Simulation summary

When the complex formed by vanadium substituting for Si and As substituting for Si in 4H-silicon carbide (4H polytype, charge 0, spin 1, on the hexagonal site of Si and the quasi-cubic site of Si, about Cs symmetry, nucleus: Si with 4 C at 1.85 to 1.91 Å, 3.01 Å from the atom with the most spin) is calculated with DD-PBE0 on HSE06 geometries, the ∫(ρ↑ − ρ↓) dV over the atom's Voronoi cell is 0.009 electrons.
When an ordered monolayer of the carboxylic acid C7HF5O2 (R-COOH → RCOO* + H*, R = pentafluorophenyl, H* on a surface anion) on bare monoclinic WO3(001) substrate (3.69 molecules per nm², 2 per cell) is calculated with rev-vdW-DF2 (remark: this kind of calculation missed its lab check; such tilts were far too large; protons moved, so the layer isn't quite the equation's product), the average inclination of the tails to the substrate normal is 24.5 degrees.